DFT results

in-plane Ta diffusion along the coincidence interface between Rh(111) and Si-terminated 3C-SiC(111), matched at 4:3 surface cells, rotated by 30°, SiC strained by 0.7% and 0.7% by r2SCAN (remark: this method missed its lab check; an idealized interface) => relative energy of substitutional Ta, referenced to the most stable Ta state there 0.00 eV, relative energy of the substitutional Ta–vacancy pair on Rh sites, referenced to the most stable Ta state there 1.19 eV